Computed values

Compound, Symmetry, Case, Method, Workfunction [eV]
HfZn2Al, P4/mmm, (101) surface, r2SCAN meta-GGA, 4.1
(001) TiCuAg2 surface, P4/nmm, -, r2SCAN meta-GGA, 4.0
(001) Ho3Pt2 surface, P4/mbm, -, r2SCAN meta-GGA, 2.9
(10-16) Cs2Ba surface, P6_3/mmc, -, r2SCAN+rVV10, 2.1
W3Co3C, Fd-3m, (100) surface, r2SCAN meta-GGA, 4.1
(100) RhAuSn4 surface, P4/mmm, -, r2SCAN meta-GGA, 4.5
(100) LaRh2P2 surface, P4/nmm, -, r2SCAN meta-GGA, 3.9
(10-10) MnAl2Si surface, P6_3/mmc, -, r2SCAN meta-GGA, 4.5